First-principles data

* intermetallic Y8CoAg2 [C2/m]: MACE-MPA-0 (machine-learned potential) (remark: without LO-TO splitting) highest phonon wavenumber at q = 0 (without LO–TO splitting) 152 cm^-1
* palladium mercury fluoride PdHgF6 [R-3]: SevenNet-l3i5+D3(BJ) (machine-learned potential) (remark: without LO-TO splitting) highest phonon wavenumber at q = 0 (without LO–TO splitting) 564 cm^-1
* barium uranium gold sulfide Ba2UAu2S5 [C2/m]: PET-OMat-S+D3(BJ) (machine-learned potential) (remark: without LO-TO splitting) highest phonon wavenumber at q = 0 (without LO–TO splitting) 298 cm^-1
* C3H6N8O [P21/c], at 4 GPa: rVV10 (remark: without LO-TO splitting) highest phonon wavenumber at q = 0 (without LO–TO splitting) 3340 cm^-1
* intermetallic Ta2Pd2AlIn [P-4m2]: GGA-PBEsol (remark: without LO-TO splitting) highest phonon wavenumber at q = 0 (without LO–TO splitting) 290 cm^-1
* hafnium tantalum carbide HfTa2C [Cmmm]: MACE-MPA-0 (machine-learned potential) (remark: without LO-TO splitting) highest phonon wavenumber at q = 0 (without LO–TO splitting) 463 cm^-1
* Mn2Co2Pd2GaAl [P-4m2]: PET-OMat-S (machine-learned potential) (remark: without LO-TO splitting) highest phonon wavenumber at q = 0 (without LO–TO splitting) 305 cm^-1
* titanium niobium carbide TiNb5C3 [R3]: PET-OMat-S (machine-learned potential) (remark: without LO-TO splitting) highest phonon wavenumber at q = 0 (without LO–TO splitting) 634 cm^-1
* Y3SiC [Pm-3m]: PET-OMat-S (machine-learned potential) (remark: without LO-TO splitting) highest phonon wavenumber at q = 0 (without LO–TO splitting) 444 cm^-1
* cesium potassium iodide CsK2I3 [P-3m1]: AM05 (remark: without LO-TO splitting) highest phonon wavenumber at q = 0 (without LO–TO splitting) 115 cm^-1
* intermetallic BaPd2Cd [Pmmn]: SevenNet-l3i5 (machine-learned potential) (remark: without LO-TO splitting) highest phonon wavenumber at q = 0 (without LO–TO splitting) 194 cm^-1
* SnSi5Ge6 [C222]: GFN1-xTB (tight binding) (remark: without LO-TO splitting) highest phonon wavenumber at q = 0 (without LO–TO splitting) 349 cm^-1
* C7H10O5 [P21], 6 GPa: HSE06+D3(BJ) (remark: without LO-TO splitting) highest phonon wavenumber at q = 0 (without LO–TO splitting) 3326 cm^-1
* magnesium zinc oxide MgZn2O3 [I-4m2], (110) in-plane biaxial strain of +1%: GGA-PBEsol (remark: without LO-TO splitting) highest phonon wavenumber at q = 0 (without LO–TO splitting) 579 cm^-1
* potassium scandium hydride K2ScH5 [P4/mmm]: GGA-PBEsol (remark: without LO-TO splitting) highest phonon wavenumber at q = 0 (without LO–TO splitting) 1657 cm^-1
* NaBiSTe [R3m]: SevenNet-0 (machine-learned potential) (remark: without LO-TO splitting) highest phonon wavenumber at q = 0 (without LO–TO splitting) 191 cm^-1
* C3H5N5 [P21/c]: r2SCAN+D3(BJ) (remark: without LO-TO splitting) highest phonon wavenumber at q = 0 (without LO–TO splitting) 3288 cm^-1
* silver copper selenide [P63/mmc]: GGA-PBEsol (remark: without LO-TO splitting) highest phonon wavenumber at q = 0 (without LO–TO splitting) 186 cm^-1
* Ba4Zn2N2AsP [Pm]: MACE-MPA-0+D3(BJ) (machine-learned potential) (remark: without LO-TO splitting) highest phonon wavenumber at q = 0 (without LO–TO splitting) 481 cm^-1
* nickel trialuminide [Pmmm]: r²SCAN (remark: without LO-TO splitting) highest phonon wavenumber at q = 0 (without LO–TO splitting) 402 cm^-1
* VPt4Se8Te2 [P3m1]: r2SCAN+D3(BJ) (remark: without LO-TO splitting) highest phonon wavenumber at q = 0 (without LO–TO splitting) 237 cm^-1
* Sr3TiSnO7 [I4mm]: MACE-MPA-0+D3(BJ) (machine-learned potential) (remark: without LO-TO splitting) highest phonon wavenumber at q = 0 (without LO–TO splitting) 757 cm^-1
* LaZrAs2 [R-3m]: SevenNet-l3i5 (machine-learned potential) (remark: without LO-TO splitting) highest phonon wavenumber at q = 0 (without LO–TO splitting) 195 cm^-1
* In4AlAs4Sb [Imm2]: GGA-PBEsol (remark: without LO-TO splitting) highest phonon wavenumber at q = 0 (without LO–TO splitting) 327 cm^-1
* SnZn2SeS2 [C2/m]: GGA-PBEsol (remark: without LO-TO splitting) highest phonon wavenumber at q = 0 (without LO–TO splitting) 316 cm^-1
* intermetallic SrAu3Al2 [P6/mmm]: GGA-PBEsol (remark: without LO-TO splitting) highest phonon wavenumber at q = 0 (without LO–TO splitting) 322 cm^-1
* Rb3TaSeTe3 [R3m]: GGA-PBEsol (remark: without LO-TO splitting) highest phonon wavenumber at q = 0 (without LO–TO splitting) 280 cm^-1
* magnesium zinc tin selenide Mg2ZnSnSe4 [Pmm2]: GGA-PBEsol (remark: without LO-TO splitting) highest phonon wavenumber at q = 0 (without LO–TO splitting) 248 cm^-1
* In4Al3Sb7 [R3m], R3m order with 29% unlike pairs: PET-OMat-S (machine-learned potential) (remark: without LO-TO splitting) highest phonon wavenumber at q = 0 (without LO–TO splitting) 302 cm^-1
* cadmium lead selenide CdPb3Se4 [I-42m]: MACE-MPA-0 (machine-learned potential) (remark: without LO-TO splitting) highest phonon wavenumber at q = 0 (without LO–TO splitting) 139 cm^-1
* CaRh3Si2 [P6/mmm]: PET-MAD-S 1.6 (machine-learned potential) (remark: without LO-TO splitting) highest phonon wavenumber at q = 0 (without LO–TO splitting) 424 cm^-1
* ordered Hf0.8Zr0.2Ni [P4/mmm]: PET-OMat-S (machine-learned potential) (remark: without LO-TO splitting) highest phonon wavenumber at q = 0 (without LO–TO splitting) 175 cm^-1